formula & space group & system & theory & result \\
\hline
(110) TiPd$_{2}$ surface & I4/mmm & - & r2SCAN & surface energy 1.64 J/m² \\
Zr$_{15}$WO$_{32}$ & P1 & - & r2SCAN & shear modulus 93 GPa; Young's modulus 242 GPa \\
NiGa$_{2}$ & I4/mmm & - & r2SCAN & bulk modulus 123 GPa \\
Ho$_{3}$Ge$_{4}$Si & P-62c & neutral Si vacancy, Si-rich & r2SCAN & formation energy 1.23 eV \\
ZnIn$_{2}$Se$_{4}$ (zinc indium selenide) & I-4 & - & r2SCAN+rVV10, for its lowest face & surface energy 0.62 J/m²; ionisation energy of the face 6.08 eV \\
(100) HgTa$_{2}$O$_{6}$ surface & Pbcn & - & r2SCAN+rVV10 & surface energy 1.16 J/m² \\
CuGa$_{5}$Se$_{8}$ & C2 & - & r2SCAN+rVV10 & volume 23.3 Å³ per atom \\
Ag2SiO3 & P212121 & - & r2SCANh & magnetic moment 0.00 μB per atom \\
(0001) KInCr$_{2}$O$_{8}$ surface & R-3 & atoms: as cut, against: CdTe & band alignment (HSE06, as a correction to r2SCAN+rVV10) & barrier for electrons from CdTe by HSE06 1.10 eV; barrier for holes from CdTe by HSE06 1.39 eV; limiting barrier from CdTe by HSE06 1.10 eV \\
CeHf3O8 & P1 & - & r2SCAN & shear modulus 97 GPa; Young's modulus 251 GPa \\
FeCo$_{4}$ & I4/m & single silver impurity atom & r2SCAN & heat of solution of Ag 1.52 eV; heat of solution of Ag at saturation 1.52 eV; change of volume by one atom of Ag 6.1 Å³ \\
CsTeF$_{5}$ (cesium pentafluorotellurate(IV)) & Pbcm & - & HSE06 & computed band gap 6.92 eV \\
HfCrGe & P-62m & - & r2SCAN & magnetic moment 0.68 μB per atom \\
(001) Hg$_{2}$GeTe$_{4}$ surface & I-42m & - & r2SCAN+rVV10 & surface energy 0.33 J/m² \\
CaGeO$_{3}$ (calcium metagermanate) & P-1 & (001) surface & r2SCAN & surface energy 0.49 J/m² \\
(101) Y$_{12}$Sn$_{5}$S$_{28}$ surface & P1 & - & r2SCAN+rVV10 & surface energy 0.72 J/m² \\
(11-21) Sc$_{2}$Fe$_{3}$Al surface & P6$_{3}$/mmc & - & r2SCAN & surface energy 1.98 J/m² \\
Ga$_{7}$AlAs$_{8}$ & F-43m & - & r2SCAN+rVV10 & bulk modulus 75 GPa \\
Ba$_{4}$ThO$_{6}$ & R-3c & - & r2SCAN & density 6.61 g/cm³; energy above competing phases 79 meV/atom; cohesive energy 5.92 eV/atom \\
(103) CsAu$_{2}$Bi$_{2}$ surface & P2$_{1}$/m & - & r2SCAN+rVV10 & surface energy 0.45 J/m² \\
InSe$_{3}$ & P1 & - & HSE06 & computed least direct gap 1.60 eV; computed band gap with spin-orbit coupling 1.48 eV \\
Rh2AlGe2 & P-3m1 & - & r2SCAN & formation energy -0.56 eV per atom \\
(10-10) Zr$_{4}$SiC$_{2}$ surface & P6$_{3}$/mmc & - & r2SCAN & surface energy 1.95 J/m² \\
Pb4SnTeS4 & R3m & - & the study of doping limits (r2SCAN, against HSE06's band edges) & n-type doping limit below the conduction-band bottom 0.161 eV; p-type doping limit above the valence-band top -0.03 eV \\
HgGeS & P2$_{1}$/m & - & HSE06 & computed band gap 0.51 eV \\
In$_{16}$Ge$_{15}$RuTe$_{48}$ & P31m & - & r2SCAN+rVV10 & formation energy -0.25 eV per atom \\
K$_{2}$ZnGeO$_{4}$ & Pca2$_{1}$ & - & r2SCAN & bulk modulus 62 GPa \\
Lu$_{2}$O$_{2}$(O$_{2}$) & C2/m & start: r²SCAN & G₀W₀@r2SCAN & least direct gap by G0W0 from r2SCAN 6.53 eV; excess of the least direct gap over the band gap by G0W0 from r2SCAN 0.10 eV \\
AuGeTe & Pmn21 & - & r2SCAN+D4 & exfoliation energy 19.3 meV/Å²; exfoliation energy without the dispersion term 6.6 meV/Å² \\
(112) NaAu$_{4}$In$_{2}$ surface & I4/mmm & - & r2SCAN & work function 4.15 eV \\
SrPb$_{3}$S$_{4}$ & Pm-3m & - & r2SCAN+rVV10 & bulk modulus 59 GPa \\
Hf$_{2}$Sb$_{3}$Te & Cm & - & r2SCAN+rVV10 & shear modulus 51 GPa; Young's modulus 128 GPa \\